Simulation summary

HfTi2N (Cmc2_1, #36) by DFT (r2SCAN) → DOS within ~0.2 eV of E_F 0.594 states/eV per atom
Zr3N2 (R-3c, #167) by DFT (PBEsol) → DOS within ~0.2 eV of E_F 0.442 states/eV per atom
Ga3AlNAs3 (R3m, #160) by vdW-DF-cx → DOS within ~0.2 eV of E_F 0.075 states/eV per atom
L12 TiIr3, at a pressure of 2 GPa by MS-B86bl → DOS within ~0.2 eV of E_F 0.654 states/eV per atom, mean Fermi speed 4.879 10⁵ m/s
Sc4O (Cmce, #64), strained +1.2% in shear between [001] and [010] by DFT (PBEsol) → DOS within ~0.2 eV of E_F 1.583 states/eV per atom, E(ε) − E(0) 0.329 meV/atom, τ 0.486 GPa
BaAuSn3 (I4mm, #107) by MVS → DOS within ~0.2 eV of E_F 0.213 states/eV per atom
Sn3Te4 (C2/m), at 4.5 GPa by mBEEF → DOS within ~0.2 eV of E_F 0.332 states/eV per atom
TiMoReS6 (P3m1) by rVV10 → DOS within ~0.2 eV of E_F 0.496 states/eV per atom, spin polarization around the Fermi energy 18.04 %, largest atomic spin magnetic moment 0.138 Bohr magnetons
Hf4MgGaN2 (P-6m2) by WC → DOS within ~0.2 eV of E_F 0.408 states/eV per atom
Hf5Pt3 (P-4m2, #115) by DFT (PBEsol) → DOS within ~0.2 eV of E_F 0.683 states/eV per atom
Hg2Ga2S3Te (Pm, #6) by DFT (r2SCAN) → DOS within ~0.2 eV of E_F 0.123 states/eV per atom
Cd5S2SeTe2 (I4mm, #107) by DFT (r2SCAN) → DOS within ~0.2 eV of E_F 0.138 states/eV per atom
Mg3RuPd2InGe2 (Amm2, #38) by DFT (PBEsol) → DOS within ~0.2 eV of E_F 0.426 states/eV per atom, Voigt–Reuss–Hill shear modulus 40.52 GPa, polycrystalline Young's modulus (Hill) 107.8 GPa, Poisson's ratio (Voigt–Reuss–Hill average) 0.331, longitudinal wave velocity of the polycrystalline aggregate 4.719 km s⁻¹, transverse elastic wave velocity in the polycrystal 2.374 km s⁻¹
NbAu (P4/mmm, #123), under biaxial strain of +2% in the (001) plane, other dimensions fixed by hybrid DFT (HSE06) → DOS within ~0.2 eV of E_F 0.597 states/eV per atom, mean Fermi speed 6.755 10⁵ m/s, E(ε) − E(0) 18.11 meV/atom, mean in-plane stress σ_∥ (positive = tensile) 7.925 GPa
Hf2Pd3Si4 (P-3m1, #164) by vdW-DF-C09 → DOS within ~0.2 eV of E_F 0.433 states/eV per atom
TiCr5Ga2 (P-4m2, #115), ε = +3% along [100], all other strain components zero by DFT (LDA) → DOS within ~0.2 eV of E_F 0.830 states/eV per atom
PdAuIn (Imma, #74) by DFT (r2SCAN) (remark: doubtful) → DOS within ~0.2 eV of E_F 0.237 states/eV per atom
Ta8W (I4/mmm, #139), strained +1.8% in shear between [100] and [001] by DFT (PBEsol) → DOS within ~0.2 eV of E_F 1.190 states/eV per atom, E(ε) − E(0) 1.444 meV/atom, τ 1.448 GPa
V4Co (Fmmm, #69), at a pressure of 12 GPa by DFT (PBEsol) → DOS within ~0.2 eV of E_F 1.471 states/eV per atom, Voigt–Reuss–Hill shear modulus 52.07 GPa, polycrystalline Young's modulus (Hill) 146.3 GPa, Poisson's ratio (Voigt–Reuss–Hill average) 0.405, longitudinal wave velocity of the polycrystalline aggregate 6.611 km s⁻¹, transverse elastic wave velocity in the polycrystal 2.638 km s⁻¹
IrPdGe2Si2 (R-3m, #166) by r²SCAN-L → DOS within ~0.2 eV of E_F 0.254 states/eV per atom
SrPd5Ge2 (Immm, #71), at a pressure of 12 GPa by TASK → DOS within ~0.2 eV of E_F 0.343 states/eV per atom
Hf5Te4 (I4/m, #87), under biaxial strain of -0.5% in the (001) plane by DFT (r2SCAN) → DOS within ~0.2 eV of E_F 0.526 states/eV per atom, E(ε) − E(0) 0.408 meV/atom, mean in-plane stress σ_∥ (positive = tensile) -0.608 GPa
TiMoAuAl5 (Pmm2) by DFT (r2SCAN) → DOS within ~0.2 eV of E_F 0.463 states/eV per atom, Voigt–Reuss–Hill shear modulus 79.99 GPa, polycrystalline Young's modulus (Hill) 201.4 GPa, Poisson's ratio (Voigt–Reuss–Hill average) 0.259, longitudinal wave velocity of the polycrystalline aggregate 6.195 km s⁻¹, transverse elastic wave velocity in the polycrystal 3.535 km s⁻¹
PdAl2 (Fm-3m) by DFT (LDA) → DOS within ~0.2 eV of E_F 0.380 states/eV per atom, mean Fermi speed 10.63 10⁵ m/s